crystal	space group	theory	V/N [Å3/atom]
Ba2Nb2O7	C2/m	r2SCAN	20